Calculated properties

Task: estimate the PBEsol+DMFT at 600 K, paramagnetic result for LaNb$_{8}$O$_{14}$ (#55).
Answer: DMFT quasiparticle mass enhancement m*/m$_{b}$ 1.13, Sommerfeld coefficient γ per formula unit from DMFT 15.4 mJ/(mol K²), maximum DMFT instantaneous local moment √⟨m_z²⟩ 1.53 μB, maximum persistent local moment μ$_{loc}$ (one Cartesian component, paramagnetic DMFT) 0.16 μB and PM-state E$_{gap}$ (DMFT) 0.0 eV

Q: What does r2SCAN+rVV10 give for RePdP$_{2}$ (#11)?
A: The density is 9.67 g/cm^3, the energy above the convex hull of competing phases is 91 meV atom⁻¹, the cohesion energy is 5.26 eV/atom and the N(E$_{F}$) is 0.27 per eV per atom.